DFT results

gas-phase DEA reaction CrO2Br2 + e⁻ → CrOBr2 + O⁻
functional: PBE0-D3(BJ)//ωB97X-D3(BJ)
remark: not checked against measurements; the double hybrid and the other functionals disagree
thermodynamic energy threshold E_thr at 0 K: 2.23 eV

single N-for-O substitution in an amorphous oxide with cation composition In:Ga:Zn = 1:4:1, site: O, original bonds: O–Ga 1.81 Å, O–Ga 1.87 Å, O–Zn 1.94 Å
functional: DFT-HSE06
remark: a learned potential made the glass; not checked against measurements, and a related check on crystals missed; one site in one model
reaction energy for filling the oxygen vacancy with ½N2 (charge state 0 → -1, Fermi level at the CBM, negative if favorable): -0.03 eV
reaction energy for filling the oxygen vacancy with ½N2 (charge state +2 → -1, Fermi level at the CBM, negative if favorable): -0.61 eV

SiH2F2(a) → SiHF2(a) + H(a) on the Si-terminated (112) face of the tetragonal polymorph of WSi2
functional: harmonic transition-state theory on optB88-vdW//rev-vdW-DF2
remark: the same calculation in rev-vdW-DF2 missed its lab check on barriers
log10 k_f(200 °C) in s⁻¹: 6.3
log10 k_f(300 °C) in s⁻¹: 7.1
log10 k_f(400 °C) in s⁻¹: 7.7
base-10 logarithm of the per-site reverse rate constant in s⁻¹ at 300 °C and unit coverages: -1.5
base-10 logarithm of the reactive sticking coefficient at 300 °C: -5.5

hexagonal aluminium nitride (AlN) [P63mc, hexagonal], wurtzite, uniaxial tension along [0001], all other stress components relaxed
functional: DFT-r2SCAN
bond distance r_Al–N (bond with the largest elongation, ε_tensile = 0%): 1.899 Å
bond distance r_Al–N (bond with the largest elongation, ε_tensile = 1%): 1.907 Å
bond distance r_Al–N (bond with the largest elongation, ε_tensile = 2.5%): 1.922 Å
bond distance r_Al–N (bond with the largest elongation, ε_tensile = 5%): 1.953 Å
bond distance r_Al–N (bond with the largest elongation, ε_tensile = 7.5%): 1.991 Å
bond distance r_Al–N (bond with the largest elongation, ε_tensile = 10%): 2.036 Å

gas-phase dissociative electron attachment e⁻ + EtCOMe → CH3CHC(O)CH3 + H⁻, parent molecule: 2-butanone
functional: ωB97M-V//ωB97X-D3(BJ)
remark: not checked against measurements
thermodynamic energy threshold E_thr at 0 K: 3.05 eV

Cu(dmap)2 adsorbed on Al-terminated θ-CuAl2(001) precovered with 21.9 Cu per nm², 1.83 nm² cell, dmap: 1-dimethylamino-2-propoxide
functional: rev-vdW-DF2
remark: this method missed its lab check on clean surfaces; the surface itself rearranges; a bond is so stretched that an adsorbate may be little more than its pieces; the layer has a lower arrangement that the search missed; the layer is metastable
adsorption energy ΔE_ads (exothermic negative): -4.19 eV

tetragonal zirconium trialuminide (Al3Zr) [I4/mmm, tetragonal], stoichiometric composition, Strukturbericht D0_23
functional: PBEsol + transition-state theory with r2SCAN vibrations
remark: the same calculation in r2SCAN missed its lab check on diffusion in compounds; may not be converged with the cell's size; a lower path may exist
E_a(D_f.u., ∥ c, 300 °C) for net transport of whole formula units, non-tracer: 5.34 eV
log10 of the mass-transport (not tracer) diffusion coefficient of whole formula units in cm²/s at 100 °C along the c axis: -70.9
log10 of the mass-transport (not tracer) diffusion coefficient of whole formula units in cm²/s at 300 °C along the c axis: -45.8
log10 of the mass-transport (not tracer) diffusion coefficient of whole formula units in cm²/s at 400 °C along the c axis: -38.8

Ta(CH3O)2* + NH3* formation from Ta(CH3O)2(NH3)* on the (10-11) plane of ε-TaN with a terminating N layer
functional: harmonic transition-state theory on r2SCAN+rVV10//rev-vdW-DF2
remark: the same calculation in rev-vdW-DF2 missed its lab check on barriers; the barrier may be too low, as DFT didn't follow the whole path
log10 k_f(200 °C) in s⁻¹: 8.7
log10 k_f(300 °C) in s⁻¹: 9.5
log10 k_f(400 °C) in s⁻¹: 10.1
base-10 logarithm of the per-site reverse rate constant in s⁻¹ at 300 °C and unit coverages: 3.1

alpha-quartz silicon(IV) oxide, phosphorus-for-silicon substitution next to a phosphorus-for-silicon substitution (P_Si–P_Si), charge +1, spin 1/2, about C1 symmetry, nucleus: P with 4 O at 1.50 to 1.55 Å, part of the defect, 3.19 Å from the atom with the most spin
functional: PBEsol on HSE06 geometries
remark: this charge is never the stable one; the isotropic part lacks core polarization; in a test radical the isotropic part was over 25% off the all-electron value
³¹P Fermi contact hyperfine constant: 46.5 MHz
axial hyperfine parameter b of phosphorus-31 (with A∥ = a + 2b): 8.02 MHz

slab model of the monoclinic HfO2 (010) surface (P21/c, free-standing, 7 cation layers), adsorbate-free
functional: r2SCAN+rVV10
remark: not checked against measurements; the k-mesh can miss a band edge
VBM depth below the mean vacuum level of the two faces: 8.34 eV
electron affinity averaged over both surfaces: 3.99 eV
calculated band gap E_g (counting any surface states): 4.35 eV

amorphous In-Ga-Zn oxide (In:Ga:Zn = 5:1:3), O atom (bonded to 2 In and 2 Zn; 3.02 Å from the defect) at interstitial H (charge -1; as a hydroxyl; nearest metals Zn at 2.4 Å, In at 2.5 Å, In at 2.6 Å, In at 2.9 Å and In at 3.1 Å)
functional: HSE06 on r2SCAN geometries
remark: such values missed their lab check; a learned potential made the glass; it may ionize in a larger cell; metals trap two of the electrons, and in HSE06 such forms are almost never as stable as charge +1; includes a lasting rearrangement of the glass
¹⁷O quadrupolar coupling constant C_Q: 4.04 MHz

non-crystalline In–Ga–Zn oxide with [In]:[Ga]:[Zn] = 1:3:2, O atom (of a hydroxyl; neighbours Ga at 1.85 Å (which has 4 O), Zn at 2.12 Å (5 O); H at 0.968 Å; 0.97 Å from the defect) at interstitial H (charge +1; as a hydroxyl; nearest metals Ga at 2.4 Å, Zn at 2.5 Å, Zn at 2.8 Å, Zn at 2.9 Å and Zn at 2.9 Å)
functional: r2SCAN with half a core hole
remark: such values missed their lab check; a learned potential made the glass
O K-edge absorption onset shift relative to the same atom without the defect: 2.09 eV
O K-edge XAS centroid shift vs. the same atom in the defect-free structure: 1.17 eV

gas-phase protolysis Rh(Me-amd)(CO)2 + HCl → RhCl(CO)2 + HMe-amd, HMe-amd: N,N'-dimethylacetamidine, Me-amd: N,N'-dimethylacetamidinate
functional: ωB97X-D3(BJ)
entropy of reaction at 298 K and 1 bar: 44.7 J/(mol K)
ΣZPE(products) − ΣZPE(reactants): 11.7 kJ/mol

single O-for-Al substitution 4.3 Å under the mixed Al–Rh termination of RhAl(110), O shifts off the site during geometry optimization
functional: rev-vdW-DF2
remark: this method missed its lab check on pure metals
O-for-Al substitutional energy with μ(O) = E(H2O, gas) − E(H2, gas) and μ(Al) = E(solid Al) per atom: 5.19 eV

4H-carborundum, fluorine-for-carbon substitution next to a phosphorus-for-silicon substitution (F_C–P_Si), 4H polytype, charge +1, spin 1/2, on the hexagonal site of Si and the quasi-cubic site of C, about C1 symmetry, nucleus: P with 3 C at 1.84 to 1.87 Å, part of the defect, 3.23 Å from the atom with the most spin
functional: r2SCAN on HSE06 geometries
Voronoi spin population of the atom: 0.085 electrons

underdense amorphous InGaZnO4 of density 5.53 g/cm³, Ga atom (neighbours O at 1.89, 1.90, 1.92, 1.95 and 1.95 Å; nearest metal Zn at 2.72 Å), quenched structure 7, no defects
functional: DFT-r2SCAN
remark: not checked against measurements; a learned potential made the glass
initial-state chemical shift of the Ga 1s binding energy from its mean in the defect-free film: -0.10 eV

single Ru self-adatom on Ru(0001) under 3% biaxial compression
functional: transition-state theory on RPBE with r2SCAN+rVV10's prefactor
remark: not checked against measurements; functionals disagree on its spin
single-path hopping rate in the most favourable direction at 25 °C: 620000 s⁻¹
single-path hopping rate in the most favourable direction at 100 °C: 1.3e+07 s⁻¹
single-path hopping rate in the most favourable direction at 250 °C: 4.2e+08 s⁻¹
single-path hopping rate in the most favourable direction at 400 °C: 2.9e+09 s⁻¹

an adlayer of atomic F on Si/Ti-terminated C54-TiSi2(131) (axes a < b < c), 1.11 nm² cell
functional: RPBE//rev-vdW-DF2
remark: not checked against measurements; the surface itself rearranges; lies above a mixture of thinner and denser layers in rev-vdW-DF2
ΔE_f per adsorbate at 14.5 nm^-2 vs. F2(g), mean: -3.40 eV

amorphous Si2N2O surface terminated with 1.7 NH2, 3.4 OH and 3.4 NH groups per nm², reaction N-H* + SiCl4 → N-SiCl3* + HCl, lateral cell area 1.18 nm², under 10 Pa of gas
functional: transition-state theory on ωB97M-V//r2SCAN+rVV10
remark: r2SCAN+rVV10 missed its lab check on sticking probabilities; its edge-sharing tetrahedra may be unusually reactive; one patch of a glass that a learned potential made; the adsorbed by-product has given its proton to another atom; the slab has a lower form
log10 of the net turnover frequency in s⁻¹ at 150 °C, neglecting competing reactions: -4.0
log10 of the net turnover frequency in s⁻¹ at 250 °C, neglecting competing reactions: -3.4
log10 of the net turnover frequency in s⁻¹ at 350 °C, neglecting competing reactions: -3.0
log10 of the net turnover frequency in s⁻¹ at 450 °C, neglecting competing reactions: -2.6

bixbyite In2O3 [Ia-3], Mo on In's site, C2-symmetric In site, charge +3, no free-carrier scattering, 1e20 defects/cm³
functional: r2SCAN + T-matrix and Boltzmann transport
remark: this method missed its lab check on dopants that give free carriers; the defect's scattering is probably a little low
κ_L (300 K, boundary MFP 20 nm): 3.22 W/m·K
κ_L (300 K, boundary MFP 100 nm): 5.14 W/m·K
κ_L (300 K, boundary MFP 1000 nm): 8.62 W/m·K

amorphous Si3N4 with 4.3×10¹⁴ cm⁻² NH2 and 4.3×10¹⁴ cm⁻² NH, reaction Mo(CO)6 → Mo(CO)5* + CO at a full inhibitor layer of benzenethiol (bound by PhSH + NH2* → C6H5S* + NH3; 3.4 per nm²), less one molecule per cell,, 1.16 nm² supercell
functional: rev-vdW-DF2//r2SCAN+rVV10
remark: not checked against measurements; its edge-sharing tetrahedra may be unusually reactive; one patch of a glass that a learned potential made; the slab has a lower form
reaction energy with the products still adsorbed, referenced to the separated reactants: 0.26 eV
reaction energy including product desorption, relative to the separated reactants: 0.37 eV

zinc-blende boron monophosphide, molybdenum-for-boron substitution (Mo_B), best-case growth conditions for incorporation, μ_Mo = -0.75 eV and μ_B = -0.3 eV with the elemental standard states as zero
functional: r2SCAN with HSE06 band edges
remark: not converged with the cell's size; not checked against measurements
E_f(q = +2, E_F = E_VBM): 5.13 eV
E_f(q = +1, E_F = E_VBM): 4.61 eV
E_f(q = 0, E_F = E_VBM): 5.46 eV
E_f(q = -1, E_F = E_VBM): 6.90 eV
E_form (E_F at midgap): 5.46 eV

h-BN-like Al0.67Sc0.33N with 16.7% Y substitution on the cation sublattice, layers constrained to be planar, zero stress, one Al24Sc16Y8N48 special quasirandom structure (SQS)
functional: r2SCAN+rVV10
ECN(N): 4.2
average bond length l_av of N: 2.061 Å

gas-phase electron-impact dissociative ionization IrOI + e⁻ → O⁺ + IrI + 2e⁻
functional: r2SCAN-D4//ωB97X-D3(BJ)
remark: not checked against measurements; a ground state's spin is unsure
thermodynamic energy threshold E_thr at 0 K: 18.96 eV